At the ωB97M(2) with measured sublimation enthalpies level, the reaction 1/2 [RuCl2(CO)3]2(g) + HCHO(g) → Ru(s) + 4 CO(g) + 2 HCl(g) (remark: the same calculation in ωB97M-V missed its lab check) shows an enthalpy of reaction at 298 K of 2.51 eV.
According to CCSD(T) with measured sublimation enthalpies, the reaction MoO2F2(g) + 1/4 (CH3)3CNH2(g) → Mo(s) + CO2(g) + 1/4 NH3(g) + 2 HF(g) has an enthalpy of reaction at 298 K of 0.32 eV.